Calculated properties

Task: estimate the HSE06 result for lonsdaleite (carbon).
Answer: computed smallest direct gap 6.346 eV
In experiments on C (diamond, Fd-3m), the smallest direct gap is 7.3 eV.